Computed values

cubic diamond (carbon), substitutional Ni atom (Ni_C), charge -1, spin 3/2, about Td symmetry, nucleus: C with 4 C at 1.52 to 1.55 Å, 3.92 Å from the atom with the most spin, mean of 12 alike; DFT-HSE06; ¹³C Fermi contact term a: 7.99 MHz; axial component b of the carbon-13 hyperfine tensor (A∥ = a + 2b): 1.03 MHz; net spin within the atom's Voronoi cell: 0.021 electrons; net s-electron spin within the atom's projector augmented-wave sphere: 0.003 electrons; net p-electron spin within the atom's projector augmented-wave sphere: 0.013 electrons
monoclinic zirconium(IV) oxide, complex of an interstitial F atom and Ti at the Zr position (Fᵢ–Ti_Zr), charge -2, spin 1/2, about C1 symmetry, nucleus: Zr with 7 O at 2.08 to 2.25 Å, 3.39 Å from the atom with the most spin; PBEsol on HSE06 geometries (remark: hardly checked against measurements for such a metal; the isotropic part lacks core polarization); b(⁹¹Zr) (axial hf coupling, A∥ = a + 2b): 0.47 MHz
cubic yttrium sesquioxide, complex of Hf at the Y position and Ca at the Y position (Hf_Y–Ca_Y), in its lowest form at each charge; DFT-HSE06 (remark: the supercell may bias an open shell's anisotropy; not checked against measurements); (+1/0) charge transition level above the VBM at -1.5% hydrostatic volume change: 0.383 eV; (+1/0) charge transition level above the VBM at +1.5% hydrostatic volume change: 0.419 eV; charge transition level ε(+1/0) relative to the VBM at -2% biaxial strain in the (001) plane, most favorable defect orientation: 0.373 eV; charge transition level ε(+1/0) relative to the VBM at +2% biaxial strain in the (001) plane, most favorable defect orientation: 0.431 eV; ε(+1/0) − E_VBM for the lowest-energy orientation under [110] uniaxial stress at -1% strain: 0.402 eV; ε(+1/0) − E_VBM for the lowest-energy orientation under [110] uniaxial stress at +1% strain: 0.399 eV
a shorted capacitor of polar (Pca21) Hf0.5Zr0.5O2 (111) between Ru(0001) electrodes, 6 cation planes thick, ordered alloy, hcp Ru strained to fit the film, abrupt single-domain model, polarization counted from cubic fluorite, with Sc in place of all the outermost cations and 1/2 O removed for each outermost cation at its top interface, polarized toward the top interface; LDA on r²SCAN+rVV10 geometries (remark: not checked against measurements); change in the top electron barrier on going from the stoichiometric to the off-stoichiometric interface: 0.10 eV